Computed values

Al2Si2B2O5N2(PO4)(OH) (P1) / DFT-r2SCAN / bulk modulus K: 46 GPa